DFT results

BP (F-43m) with 3.12% of the B atoms replaced by Si (1.3×10²¹ cm⁻³), periodic dopants in the neutral charge state, lattice vectors of the r2SCAN-relaxed undoped host, spin-orbit effects omitted; LAK on r2SCAN geometries (remark: not checked against measurements); number of free electrons per dopant 1
substitutionally Si-doped MgZnO2 (Pmc21, 6.25% of Zn sites, 1.3×10²¹ cm⁻³), periodically doped ordered alloy, neutral impurities, r2SCAN cell parameters from before doping, excluding SOC; r²SCAN (remark: not checked against measurements); number of free electrons per dopant 2
hydrogen-doped cubic SrTiO3 (space group Pm-3m), 4.17% O-site substitution, 2.1×10²¹ cm⁻³, periodic dopants in the neutral charge state, lattice vectors of the r2SCAN-relaxed undoped host, spin-orbit effects omitted; TASK on r2SCAN geometries (remark: not checked against measurements); number of free electrons per dopant 1
wurtzite CdS (P63mc) with I on 6.25% of the S sites (1.2×10²¹ cm⁻³), periodic array of neutral dopants, at the undoped r2SCAN+rVV10 lattice, no spin-orbit coupling; LAK on r2SCAN geometries (remark: not checked against measurements); number of free electrons per dopant 1
In2O3 in the Ia-3 structure with 1.56% substitution of In by Ge (4.8×10²⁰ cm⁻³), neutral dopant in a periodic supercell, site coordinated by 6 O, undoped r2SCAN lattice parameters, site symmetry -3, without SOC; r²SCAN (remark: not checked against measurements; another form is close in energy, and other methods may prefer it); number of free electrons per dopant 1
γ-InSe in space group R3m with Br on 3.12% of its Se sites, N(Br) = 5.3×10²⁰ cm⁻³, bulk layered compound, periodically repeated neutral dopant, 3-fold In-coordinated site in the top half of its layer along z, undoped r2SCAN+rVV10 lattice parameters, site symmetry 3m, scalar-relativistic; TASK on r2SCAN+rVV10 geometries (remark: not checked against measurements; another form is close in energy, and other methods may prefer it); number of free electrons per dopant 1
Y-doped ZnO (P63mc, 1.39% of Zn sites substituted, 5.9×10²⁰ cm⁻³), periodic dopants in the neutral charge state, lattice vectors of the r2SCAN-relaxed undoped host, spin-orbit effects omitted; LAK on r2SCAN geometries (remark: not checked against measurements); number of free electrons per dopant 1
Zn2SnO4 (P4122) with 3.12% of the O sites occupied by Cl (1.5×10²¹ cm⁻³), ordered neutral dopants, site coordinated by 3 Zn + 1 Sn, undoped-host r2SCAN lattice, point symmetry 1, no SOC; HSE06 on r2SCAN geometries (remark: not checked against measurements); number of free electrons per dopant 1; calculated band gap of the undoped host 3.226 eV
α-phase Ga2O3 (space group R-3c) with 3.12% of the Ga atoms replaced by Hf (1.3×10²¹ cm⁻³), periodic dopants in the neutral charge state, lattice vectors of the r2SCAN-relaxed undoped host, spin-orbit effects omitted; LAK on r2SCAN geometries (remark: not checked against measurements); number of free electrons per dopant 1
tin-doped cubic BN (space group F-43m), 1.56% B-site substitution, 1.3×10²¹ cm⁻³, periodic dopants in the neutral charge state, lattice vectors of the r2SCAN-relaxed undoped host, spin-orbit effects omitted; HSE06 on r2SCAN geometries (remark: not checked against measurements); number of free electrons per dopant 1; calculated band gap of the undoped host 5.786 eV